SevenNet-l3i5 (machine-learned potential) run on HfZr3Ni2Ge2Si2 in Cm finished: atomic volume = 16.5 Å³ per atom